At the PBEsol+SOC level, PuIn2 (space group Cmmm) (+1.5% biaxial strain in the (100) plane) (remark: not the ground state) shows a near-Fermi-level density of states (DOS, window half-width ≈ 0.4 eV) of 1.958 states/eV per atom, a highest spin moment of any atom of 4.770 Bohr magnetons and a maximum absolute local orbital moment of 2.377 Bohr magnetons.
According to r2SCAN, Pd2CoNiSb8 (space group P-1) (+0.75% biaxial strain in the (001) plane) has a near-Fermi-level density of states (DOS, window half-width ≈ 0.4 eV) of 0.430 states/eV per atom, a ΔE vs. the undeformed cell of 1.529 meV atom⁻¹ and a mean in-plane stress σ_∥ (positive = tensile) of 1.386 GPa.
According to PBEsol, ZrWCr4 (space group Pmma) (lattice parameters set to MoWCr4 values) has a near-Fermi-level density of states (DOS, window half-width ≈ 0.4 eV) of 1.019 states/eV per atom.
According to OFR2, ScV2B6 (space group P6/mmm) (P6/mmm chemical order, 50% hetero-pairs) has a near-Fermi-level density of states (DOS, window half-width ≈ 0.4 eV) of 0.316 states/eV per atom.
According to rMS-RPBEl, Pt4AuNi5 (space group P4/mmm) (no spin) has a near-Fermi-level density of states (DOS, window half-width ≈ 0.4 eV) of 1.557 states/eV per atom.
At the r2SCAN level, CrRhPtPd (space group P4mm) shows a near-Fermi-level density of states (DOS, window half-width ≈ 0.4 eV) of 0.819 states/eV per atom and a highest spin moment of any atom of 2.789 Bohr magnetons.
According to r²SCAN+rVV10, Ga5B2N5P2 (space group R3m) has a near-Fermi-level density of states (DOS, window half-width ≈ 0.4 eV) of 0.271 states/eV per atom.
According to r2SCAN, VS (space group P63mc) (spins up-down-up-down) has a near-Fermi-level density of states (DOS, window half-width ≈ 0.4 eV) of 0.500 states/eV per atom and a highest spin moment of any atom of 2.047 Bohr magnetons.
According to r²SCAN+rVV10, Hf3SnSe7Te (space group P3m1) (biaxially strained by +1.6% in the (0001) plane) (remark: doubtful: the average over energy may be far from the value at the Fermi level itself, and can even change the other way) has a near-Fermi-level density of states (DOS, window half-width ≈ 0.4 eV) of 0.120 states/eV per atom.
According to BEEF-vdW, VCo2Ga (space group P4/mmm) (P4/mmm order with 33% unlike pairs) has a near-Fermi-level density of states (DOS, window half-width ≈ 0.4 eV) of 0.809 states/eV per atom, a spin polarisation near the Fermi level of 49.31 % and a highest spin moment of any atom of 0.865 Bohr magnetons.
At the HSEsol level, Fe2RuNi2Cu (space group C2) (collinear up-up-down state) shows a near-Fermi-level density of states (DOS, window half-width ≈ 0.4 eV) of 0.396 states/eV per atom, a spin polarisation near the Fermi level of -4.80 % and a highest spin moment of any atom of 3.375 Bohr magnetons.
At the r2SCAN level, PuB2C (space group R-3m) (biaxially strained by +1.5% in the (10-10) plane) shows a near-Fermi-level density of states (DOS, window half-width ≈ 0.4 eV) of 0.626 states/eV per atom, a spin polarisation near the Fermi level of 65.97 % and a highest spin moment of any atom of 4.394 Bohr magnetons.
According to r2SCAN, In5GaNAs5 (space group Cm) has a near-Fermi-level density of states (DOS, window half-width ≈ 0.4 eV) of 0.101 states/eV per atom.
At the r2SCAN level, MgZnLa2In2 (space group C2/m) shows a near-Fermi-level density of states (DOS, window half-width ≈ 0.4 eV) of 0.826 states/eV per atom.
At the LDA level, UPdSb2 (space group P4/nmm) (+3% biaxial strain in the (001) plane) shows a near-Fermi-level density of states (DOS, window half-width ≈ 0.4 eV) of 1.928 states/eV per atom and a highest spin moment of any atom of 1.800 Bohr magnetons.
At the HSE06 level, Cd4Pd6SnPb (space group C2/m) shows a near-Fermi-level density of states (DOS, window half-width ≈ 0.4 eV) of 0.306 states/eV per atom.